r2SCAN+U predicts that monoclinic TaMnLaSrO6 [P21] has a bulk elastic modulus of 148 GPa.

r2SCAN predicts that PdTi4Te8 [P3m1] has a bulk elastic modulus of 37 GPa.